[Ta(C2H3O2)2(OH)3] in aqueous solution, distorted pentagonal bipyramidal, singlet, ligand bound by 4 carboxyl O; ligand, in any protonation state: acetate by ωB97M-V/SMD//B3LYP-D4 with no outer waters => lowest Wiberg bond order from Ta to the ligand's carboxyl O 0.36, highest Wiberg bond order from Ta to the ligand's carboxyl O 0.43, lowest Wiberg bond order from Ta to hydroxide 0.92, highest Wiberg bond order from Ta to hydroxide 0.94